First-principles data

HSE06 on r²SCAN geometries run on interstitially incorporated La in amorphous Al3O3N, net charge +3, Fermi energy at midgap, cell average over ground-state sites (remark: not checked against measurements; a learned potential made the glass) finished: E_sol vs. isolated La atom = -6.51 eV
r2SCAN meta-GGA run on Ta4N5 (I4/m), B trapped at a vacancy of N, the lowest of the inequivalent N sites, B next to 5 Ta, including the vacancy's formation, B taken from B2H6 with release of H2, removed N referred to the pure element (remark: not checked against measurements) finished: solution energy E_sol excluding zero-point energy = 2.07 eV, E_sol (with ZPE) = 1.76 eV
RPBE on r²SCAN geometries run on IrAl (Pm-3m), Ta on Ir's site (remark: not checked against measurements) finished: defect formation energy of dissolved Ta, chemical potentials fixed by bulk Ta and bulk Ir = 2.63 eV
RPBE on r²SCAN geometries run on C1 W2 (P-31m), Au_{W} center, chemical-potential range limited by precipitation of the pure elements or by vacancies forming spontaneously, without other compounds as competing phases (remark: not checked against measurements) finished: heat of solution of bulk gold at the W-rich limit = 2.60 eV, heat of solution of bulk gold at the C-rich limit = 2.55 eV
optB86b-vdW on r²SCAN geometries run on Si1 Ti1 (Pnma), Sb_{i} center (remark: not checked against measurements; it pushes an atom of Si off its site) finished: E_sol(Sb) vs. bulk Sb = 5.62 eV
PBEsol on r²SCAN geometries run on N1 W1 (Pm-3m), Nb_{i} center (remark: not checked against measurements) finished: E_sol(Nb) vs. bulk Nb = -1.11 eV
r²SCAN+rVV10 on r²SCAN geometries run on one excess Co atom in amorphous Si-rich silicon nitride (SiN) hydrogenated to 13 at.% H, net charge +3, Fermi energy at midgap, cell average over ground-state sites (remark: not checked against measurements; the glass is a bond-switching model; charge or spin leaves the guest in some cells; an electronic state is unsure) finished: E_sol vs. bulk Co = 4.88 eV, E_sol vs. isolated Co atom = -0.01 eV
PBEsol on r²SCAN geometries run on interstitially incorporated Ti in amorphous AlN, net charge +3, Fermi energy at midgap, cell average over ground-state sites (remark: not checked against measurements; a learned potential made the glass; charge or spin leaves the guest in some cells) finished: E_sol vs. bulk Ti = 0.81 eV, E_sol vs. isolated Ti atom = -5.01 eV
r2SCAN meta-GGA run on O2 Ru1 (P4_2/mnm), V_O–F complex, F with 3 Ru and 1 O neighbors, including O vacancy formation, chemical potentials from gaseous F2 for F and the pure element for O (remark: not checked against measurements; run without spin, though r2SCAN would give the crystal moments) finished: solution energy E_sol excluding zero-point energy = -0.76 eV, E_sol (with ZPE) = -0.72 eV
r2SCAN meta-GGA run on N1 Ti1 (Fm-3m), Ir_{N} center (remark: not checked against measurements) finished: solution energy of Ir relative to bulk Ir and N2 = 7.84 eV
r2SCAN meta-GGA run on Al2 Pt1 (Fm-3m), Zn_{Pt} center, chemical-potential range limited by precipitation of the pure elements or by vacancies forming spontaneously, without other compounds as competing phases (remark: not checked against measurements) finished: heat of solution of bulk zinc at the Pt-rich limit = 2.59 eV, heat of solution of bulk zinc at the Al-rich limit = -0.31 eV
RPBE on r²SCAN geometries run on Si2 Ti1 (Cmcm), Be_{Ti} center, chemical-potential range limited by precipitation of the pure elements or by vacancies forming spontaneously, without other compounds as competing phases (remark: not checked against measurements) finished: heat of solution of bulk beryllium at the Ti-rich limit = 3.40 eV, heat of solution of bulk beryllium at the Si-rich limit = 2.02 eV
optB86b-vdW on r²SCAN geometries run on Al1 Mo3 (Pm-3n), Ni_{Al} center (remark: not checked against measurements) finished: defect formation energy of dissolved Ni, chemical potentials fixed by bulk Ni and bulk Al = 1.07 eV
PBEsol on r²SCAN geometries run on an extra Au atom in amorphous HfO2, charge +3, Fermi level at mid-gap, mean over cells' lowest sites (remark: not checked against measurements; a learned potential made the glass; the glass settled further in some cells) finished: E_sol vs. bulk Au = 4.88 eV, E_sol vs. isolated Au atom = 1.15 eV
r2SCAN meta-GGA run on Al1 Rh1 (Pm-3m), Y_{Al} center, chemical-potential range limited by precipitation of the pure elements or by vacancies forming spontaneously, without other compounds as competing phases (remark: not checked against measurements) finished: heat of solution of bulk yttrium at the Rh-rich limit = -0.45 eV, heat of solution of bulk yttrium at the Al-rich limit = 1.33 eV
r2SCAN meta-GGA run on N1 Nb1 (P-6m2), V_Nb–O complex, O neighboring 2 Nb and 4 N, vacancy creation included, reference states: O2(g) for added O, elemental niobium for removed Nb (remark: not checked against measurements) finished: solution energy E_sol excluding zero-point energy = 3.01 eV, E_sol (with ZPE) = 3.06 eV